PET-OMat-S+D3(BJ) (machine-learned potential) gives In₆TeSe₂S₃ (space group P3m1) a volume of 28.7 Å³/atom.

rVV10 gives C₄H₅NO₃ (space group P2₁2₁2₁) (under an applied pressure of 3 GPa) a theoretical band gap of 3.89 eV.

HISS predicts that Ni₂AgIO₆ (space group R3) (remark: not the ground state) has a magnetic moment of 0.40 μB/atom.

OFR2 predicts that PtMn₅ (space group P6̄2m) has a density of states within about 0.2 eV of the Fermi level of 1.234 states/eV per atom.

DFT (r2SCAN) predicts that Sc₃As₂Se (space group P3̄m1) (at the lattice parameters of Sc₃As₂S) has a theoretical band gap of 0.00 eV.

HLE17 gives OsO4 (space group C2/c) (at 1.5 GPa) a theoretical smallest direct gap of 3.211 eV.

DFT (r2SCAN) predicts that InFe₆Sb (space group P4/mmm) has a density of states within about 0.2 eV of the Fermi level of 0.410 states/eV per atom, a spin polarisation near the Fermi level of -18.57 % and a largest spin moment on one atom of 2.827 μB.

LAK predicts that Sc₄InN₅ (space group I4/m) has a theoretical band gap of 1.51 eV.

PBEsol+SOC predicts that CoCu (space group Pmma) (at 20 GPa) has a magnetic moment of 0.78 μB/atom.

DFT (r2SCAN) gives AlGa₂In₃P₆ (space group Pm) (applied [010]–[100] shear of +6.75%) a mean distance to the nearest neighbour of 2.397 Å, a shortest distance from Al to its first shell of neighbours of 2.350 Å and a longest distance from Al to its first shell of neighbours of 2.441 Å.

TASK predicts that Sn₂H₇N₃O₂ (space group P1̄) has an electron effective mass of 1.51 m_e.

DFT (r2SCAN) gives Bi₂MnO₆ (space group P3̄1m) (remark: doubtful: the cell's symmetry or starting geometry may have kept it from a lower structure) a largest spin moment on one atom of 2.949 μB.

BEEF-vdW predicts that ZrTiS₂Se₂ (space group C2/m) has a theoretical band gap of 0.00 eV.

DFT-LDA gives IrMnCaGe₂ (space group I4̄m2) a magnetic moment of 0.49 μB/atom.

DFT (PBEsol) predicts that Cd₃Y (space group Cmcm) (under an applied pressure of 2 GPa) has a theoretical band gap of 0.00 eV.

GAM predicts that Cu₂Fe (space group Fmmm) ((001) in-plane biaxial strain of +1.5%, no out-of-plane cell relaxation) (remark: not the ground state) has a magnetic moment of 0.00 μB/atom.